compound & symmetry & system & functional & remark & result & experiment \\
\hline
Tl2CdCl4 & I4/mmm & - & rSCAN & doubtful & hole mass (harmonic mean over directions) 0.775 m_e & - \\
rock-salt LiCl & - & at 7.5 GPa & PBEsol & - & shear modulus (Hill average) 38.75 GPa; Young's modulus (Hill average) 97.17 GPa; elastic constant C11 130.0 GPa; elastic constant C12 33.71 GPa; elastic constant C44 33.51 GPa & LiCl (B1, Fm-3m) at ambient pressure: C11 = 49.27 GPa (single crystal, 298 K, adiabatic); LiCl (NaCl structure, Fm-3m) at ambient pressure: Young's modulus = 47.97 GPa (polycrystal, 298 K, Voigt-Reuss-Hill average of single-crystal constants, from single-crystal elastic constants), C12 = 22.8 GPa (single crystal, 298 K, adiabatic, ultrasonic); LiCl (rock salt, Fm-3m) at ambient pressure: shear modulus = 19.26 GPa (295 K, Hill average of single-crystal constants, ultrasonic pulse); LiCl (rock-salt, Fm-3m) at ambient pressure: C44 = 24.6 GPa (single crystal, 298 K) \\
TiSi2C3 & I-4m2 & - & PBEsol & - & lattice constant a 3.144 Å; lattice constant c 13.58 Å; density 3.465 g/cm³; mean distance to the nearest neighbour 1.914 Å & - \\
L12 HfIr3 & - & (001) in-plane biaxial strain of +2.4%, no out-of-plane cell relaxation & r2SCAN & - & lowest optical phonon at the zone centre (negative if imaginary) 115.2 cm⁻¹ & - \\
Zn4SO3 & P-43m & - & PET-OMAD-S (machine-learned potential) & - & bulk modulus 120 GPa & - \\
graphite (C) & P63/mmc & - & rev-vdW-DF2 & - & lattice constant a 2.465 Å; lattice constant c 6.603 Å; density 2.296 g/cm³; mean distance to the nearest neighbour 1.423 Å; shortest distance from C to its first shell of neighbours 1.423 Å; longest distance from C to its first shell of neighbours 1.423 Å & a = 2.461, c = 6.708 Å (graphite, 300 K, pyrolytic graphite), density = 3.51 g/cm³ (lonsdaleite (hexagonal diamond), calculated density) \\
FeAg & P4/mmm & - & PW91 & doubtful: it includes the strain energy of another functional's geometry & energy of mixing from Ag and Fe in the Fm-3m structure 317.4 meV/atom & - \\
CsCl-type ZrRu & - & (001) plane strained biaxially by -1.5% & PBEsol & - & resistivity from phonons at 300 K (in the basal plane) 6.069 μΩ cm; resistivity from phonons at 300 K (along c) 6.581 μΩ cm; electron-phonon coupling constant λ 0.175; electrons' mean free path at 300 K 30.77 nm & - \\